Simulation summary

Co₃Ni (space group Pm3̄m), 6 GPa by HISS => volume per atom 10.9 Å^3/atom
InAl2P2Bi (space group Cm) by MS-B86bl => volume per atom 25.9 Å^3/atom